Task: estimate the r2SCAN result for Re<sub>2</sub>MoC (P3m1).
Answer: formation energy 0.00 eV per atom

Task: estimate the r2SCAN result for ZnBe4Te5 (R3m).
Answer: formation energy -0.46 eV per atom

Task: estimate the r2SCAN result for TiGaCsGeO<sub>6</sub> (C2).
Answer: formation energy -2.33 eV per atom

Q: What does HSE06 give for Ti<sub>3</sub>As<sub>4</sub>O<sub>16</sub> (Fd-3)?
A: The formation energy is -1.97 eV per atom.

Q: What does r2SCAN give for NbMgLi<sub>5</sub>P<sub>4</sub> (Pmmn)?
A: The formation energy is -0.78 eV per atom.

Q: What does r2SCAN give for CsB<sub>4</sub>O<sub>6</sub> (R-3c)?
A: The formation energy is -2.44 eV per atom.

Q: What does HSE06 give for LiHgGaS3 (Cc)?
A: The formation energy is -0.84 eV per atom.

Task: estimate the r2SCAN result for RuNi<sub>7</sub>Zr<sub>8</sub>Si<sub>8</sub> (Pm).
Answer: formation energy -0.93 eV per atom

Task: estimate the r2SCAN+rVV10 result for ZrBiTe<sub>2</sub> (P2<sub>1</sub>/m).
Answer: formation energy -0.68 eV per atom

Q: What does r2SCAN give for Ru<sub>2</sub>ZrB<sub>2</sub> (Fddd)?
A: The formation energy is -0.49 eV per atom.

Experiment gives Ga2Se3O12 (phase not stated) a formation enthalpy of -472.8 kcal/mol, or -1.206 eV/atom (298 K).
Task: estimate the r2SCAN+rVV10 result for Ga<sub>2</sub>Se<sub>3</sub>O<sub>12</sub> (R-3).
Answer: formation energy -1.08 eV per atom

Task: estimate the r2SCAN result for TbIrGa (Pnma).
Answer: formation energy -0.96 eV per atom

Task: estimate the r2SCAN+rVV10 result for CoTe<sub>3</sub> (Im-3).
Answer: formation energy -0.01 eV per atom

Q: What does r2SCAN give for Cr<sub>2</sub>Sc<sub>4</sub>Mn<sub>3</sub>O<sub>12</sub> (I4<sub>1</sub>/amd)?
A: The formation energy is -2.96 eV per atom.

Q: What does r2SCANh give for Zr<sub>2</sub>Hf<sub>4</sub>BeCl<sub>12</sub> (P-1)?
A: The formation energy is -1.85 eV per atom.

Q: What does r2SCAN give for Ba4IrO6 (R-3c)?
A: The formation energy is -2.38 eV per atom.